HfSnTiSe$_6$ [Cm]; DFT-LDA (remark: doubtful: it includes the strain energy of another functional's geometry); energy of mixing from Hf2TiSe6 and Sn2TiSe6 in the C2/m structure: 9.120 meV/atom